Task: estimate the PBEsol result for rock salt lanthanum antimonide (biaxial ε$_∥$ = +0.5%, (001) plane).
Answer: wavenumber of the lowest-lying optical phonon at the Brillouin zone centre (negative if imaginary) 127.1 cm-1

Task: estimate the LDA result for trigonal TiSiC$_2$ [#156] (biaxial ε$_∥$ = +2%, (0001) plane).
Answer: wavenumber of the lowest-lying optical phonon at the Brillouin zone centre (negative if imaginary) 75.13 cm-1

Task: estimate the PET-OMat-S (machine-learned potential) result for tetragonal TaRhCo$_2$ [#123].
Answer: wavenumber of the lowest-lying optical phonon at the Brillouin zone centre (negative if imaginary) 134.5 cm-1

Q: What does PET-OMat-S (machine-learned potential) give for rutile hafnium oxide?
A: The wavenumber of the lowest-lying optical phonon at the Brillouin zone centre (negative if imaginary) is 94.35 cm-1.